r²SCAN gives Mn3Zr3S8 (space group R-3m) a field gradient Vzz (Zr) of -1.91 ×10²¹ V/m², a field gradient's asymmetry (Zr) of 0.22, a quadrupole coupling size (Zr) of 8.14 MHz and a highest NQR line (Zr) of 2.42 MHz.
r²SCAN gives Zr5NiPb3 (space group P6_3/mcm) a reflectance (450 nm) of 47 %, a reflectance (550 nm) of 49 %, a reflectance (633 nm) of 47 % and a reflectance (650 nm) of 47 %.
r2SCAN+rVV10 predicts that K2ScPaTe4 (space group P2/m) has a sizes of spin moments (with spin-orbit coupling, Sc) of 0.21 μB and a sizes of spin moments (with spin-orbit coupling, Pa) of 1.23 μB.
r2SCAN+U gives CoV2O6·4H2O (space group C2/c) a volume of 10.2 Å³/atom.